DFT results

crystal  symmetry  system  method  result
Y-Mn-Ga compound Y₂MnGa₆  Fm3̄m, cubic  -  r2SCAN  bulk modulus B_0 83 GPa
La12AgAl3  P4/mmm  -  r2SCAN  ⟨q_Bader⟩(La) 0.52 e; ⟨q_Bader⟩(Ag) -1.51 e; ⟨q_Bader⟩(Al) -1.58 e
Sr-Pt-Zn-Ga compound Sr₂Pt₃Zn₄Ga  P4̄m2, tetragonal  -  r2SCAN  hyperbolic bandwidth 0.00 eV; average interband contribution to Im(ε) in the 800–2500 nm range 40
V-Ni-Ru compound VNiRu₂  P4/mmm, tetragonal  -  r2SCAN  formation energy from the elements -0.2 eV per atom
Co-Cu compound Co₄Cu  I4/m, tetragonal  -  r2SCAN  Co-site V_zz 1.47 ×10²¹ V/m²; Co quadrupolar asymmetry parameter η_Q 0.19; magnitude of the Co quadrupole coupling constant 15.0 MHz; highest Co NQR frequency 3.19 MHz; Cu-site V_zz -0.95 ×10²¹ V/m²; Cu quadrupolar asymmetry parameter η_Q 0.00
Al₂Sn₂S₅ (aluminum tin sulfide)  Pna2₁, orthorhombic  -  r2SCAN  c-axis hole mass m_h,c 0.33 m_e; a-axis hole effective mass 2.0 m_e; hole effective mass along b 2.2 m_e
CsCaBiCl₆ (cesium calcium bismuth chloride)  P312, trigonal  -  r2SCAN shifted to the HSE06 gap with spin–orbit coupling  energy at which direct absorption first reaches 1 per micrometre 3.91 eV; calculated E_onset − E_g 0.02 eV; energy at which direct absorption first reaches 10 per micrometre 3.95 eV; direct absorption coefficient at 589 nm 0.00 per μm; ideal PCE at 0.5 μm absorber thickness (direct transitions only) 0.1 %
BaIr4Bi12  Im-3  193Ir Mössbauer spectrum  r2SCAN+rVV10  iridium isomer shift referenced to metallic iridium -0.66 mm/s